At the PET-OMat-S (machine-learned potential) level, TaW5Nb4 (space group P4/mmm, #123) shows a mean atomic volume of 17.1 Å³ per atom.
According to DFT-HSE06, BeCd3S2Te2 (space group Pm, #6) (biaxially strained by -1.5% in the (001) plane) has a mean atomic volume of 26.4 Å³ per atom.